Simulation summary

With BEEF-vdW, we obtain for ZnRh₃Hf₄ (space group #139) an electronic density of states near the Fermi level (within about 0.4 eV) of 0.718 states/eV per atom. With DFT-r2SCAN, we obtain for a neutral Se monovacancy in Ag₃SeF₂ (space group #71) (relative to the pure elements, supercell of 30 atoms) a formation energy E_f of 0.88 eV. Calculations on Pt₄CoFe₅ (space group #47) with DFT-HSE06 yield a net magnetic moment μ of 1.96 Bohr magnetons per atom. With r2SCAN+D3(BJ), we obtain for the (010) facet of Zn₃Cd₂S₅ (space group #8) (film thickness 5.8 Å) an E_vac − E_CBM of 3.61 eV.